Calculated properties

When GeSe3Ti (R-3) (at a pressure of 3 GPa) is calculated with HSE06+D3(BJ) (remark: doubtful: a missing or small moment may come from starting with too little spin, or none), the net magnetic moment μ is 0.00 μ_B/atom. When Ag2CdSe3SiTe (Cm) (at a pressure of 0.5 GPa) is calculated with DFT-r2SCAN, the compression modulus is 50 GPa. We ran PET-OMAD-S (machine-learned potential) on Hg2MgS2Se (I4mm) and found that its min. optical phonon freq. at Γ (imag. as negative) is 32.52 cm⁻¹. We ran PET-OMat-S (machine-learned potential) on PtTaW2 (Fm-3m) and found that its min. optical phonon freq. at Γ (imag. as negative) is 75.25 cm⁻¹.